Calculated properties

## intermetallic Ta2Co3Ni3Al4 in I4/mmm
PBEsol results
density of states within about 0.4 eV of the Fermi level: 0.680 states/eV per atom
shear modulus (Hill average): 84.03 GPa
Young's modulus (Hill average): 221.0 GPa
highest zone-centre vibration of the computed cell: 390.6 cm⁻¹
energy of mixing from TaCo3Al2 and TaNi3Al2 in the P4/mmm structure: 9.596 meV/atom
Poisson's ratio (Hill average): 0.315

## Ti5CrC2N4 in P1, neutral hydrogen interstitial, 24 atoms per supercell
r2SCAN results
largest shift of a host atom: 0.128 Å

## YScIn2N4 in P2/m, neutral N vacancy (next to 3 In, 2 Sc and 1 Y), 32-atom cell
LDA results
remark: doubtful
net spin moment of the cell: 0.304 μB
largest spin moment on one atom: 0.040 μB

## intermetallic Ca2MgPt4Sn3 in P-4m2, neutral tin on the platinum site (site 2 of 3), 30-atom simulation cell, with respect to the elemental phases
HSE06 results
remark: doubtful: it includes the strain energy of another functional's geometry
formation energy: 1.59 eV